Compound & System & Functional & Remark & Result \\
\hline
Ti at the Σ5 (001) twist GB in fcc Ir & most stable site, one solute atom per 0.74 nm² & r²SCAN & - & r_min(Ti–Ir) measured from the solute 2.62 angstrom; q_Bader of the Ti solute 1.62 e; V_Vor(Ti solute) 14.1 Å³ \\
Ti at the Ir/TiN coincidence interface (Ir(111) ∥ TiN(111), Ti-terminated) & most stable site, one solute atom per 1.02 nm², matched at 16:13 surface cells, rotated by 13.9°, TiN strained by 0.8% and 0.8% & r²SCAN & an idealized interface, with no sites tried inside the TiN & r_min(Ti–Ir) measured from the solute 2.69 angstrom; q_Bader of the Ti solute 1.61 e; Hirshfeld magnetic moment of the Ti solute 0.00 μ_B; V_Vor(Ti solute) 14.2 Å³ \\